PET-OMat-S (machine-learned potential) predicts that CrNbCN in R3m has a V/N of 10.1 Å3/atom.
PBE gives NbO4W in I-4m2 a lattice constant a of 4.002 Å, a c lattice constant of 8.561 Å, a ρ of 8.253 g/cc and an average nearest-neighbour interatomic distance of 2.001 Å.
PBE gives Ge3Si in R3m a computed direct gap Eg,dir of 0.198 eV.
PBEsol+D3 predicts that AsGa3P2 in P3m1 has a direction-averaged hole mass mh (harmonic mean) of 0.164 m_e, a GH of 47.24 GPa, a polycrystalline Young's modulus (Hill) of 119.4 GPa, an elastic stiffness constant C11 of 156.2 GPa and an elastic stiffness constant C12 of 53.25 GPa.
PBE+D3(BJ) predicts that S4Se2Sn3 in Cm has a direction-averaged hole mass mh (harmonic mean) of 1.112 m_e.
PBEsol predicts that GeNi4Si in P-6m2 (pressurized to 5 GPa) has a lattice constant a of 3.897 Å, a c lattice constant of 4.922 Å, a ρ of 8.605 g/cc, an average nearest-neighbour interatomic distance of 2.307 Å, a smallest first-neighbour distance of germanium of 2.250 Å and a maximum distance from Ge to its first-shell neighbors of 2.574 Å.
PET-OMat-S (machine-learned potential) predicts that AgAu2N in P4/mmm (biaxial ε∥ = -1%, (001) plane) has an E(ε) − E(0) of 2.916 meV/atom and a mean in-plane stress (negative in compression) of -2.362 GPa.
PBEsol gives HfN6Ru2Zr3 in P-3m1 a V/N of 11.5 Å3/atom.
revPBE gives BaO6SrZr2 in Imm2 (-3% (010) biaxial strain, out-of-plane dimension fixed) (remark: doubtful: it includes the strain energy of another functional's geometry) an E(ε) − E(0) of 83.43 meV/atom.
PBE gives IrSi in P213 (keeping the CoSi lattice) a density of states within about 0.2 eV of the Fermi energy of 0.066 states/eV per atom.
In the lab, FeNi3 (Pm-3m) shows an ordered moment of 3 μB (for Fe, ordered alloy, approximate value, neutron scattering). SCAN predicts that L12 FeNi3 has a density of states within about 0.2 eV of the Fermi energy of 0.592 states/eV per atom, a Fermi velocity averaged over the Fermi surface of 3.902 10⁵ m/s, a degree of spin polarisation around EF of -53.72 % and a largest single-site spin moment (m_max) of 3.200 Bohr magnetons.
PBE gives MgNiO2 in P3m1 a V/N of 9.5 Å3/atom.